DFT results

With DFT-r2SCAN, we obtain for rhombohedral strontium zirconium oxide (SrZrO3) [R-3c, no. 167] a density of states effective mass for electrons of 0.85 m_e, an effective density of states in the conduction band at 300 K of 2e+19 cm⁻³, an energy separation to the next conduction band of 0.07 eV, a mh* of 2.9 m_e, a valence-band density-of-states effective mass of 9.3 m_e and a 300 K effective density of valence-band states NV of 7.1e+20 cm⁻³.
With r2SCAN+U, we obtain for trigonal potassium manganese chromium fluoride (KMnCrF6) [P-31c, no. 163] a density of states effective mass for electrons of 20 m_e, an effective density of states in the conduction band at 300 K of 2.3e+21 cm⁻³, a gap to the next-higher conduction band in the same spin channel of 0.00 eV, a ΔE from CBM to opposite-spin CBM of 0.86 eV, a valence-band density-of-states effective mass of 32 m_e and a 300 K effective density of valence-band states NV of 4.4e+21 cm⁻³.